Simulation summary

formula & space group & theory & remark & E_mix (ref. Ca2SiS4 and Ca2SiSe4, both Ama2) [meV atom⁻¹] \\
\hline
Ca2SiSe2S2 & Cc & r²SCAN+D3(BJ) & doubtful: it includes the strain energy of another functional's geometry & -6.875 \\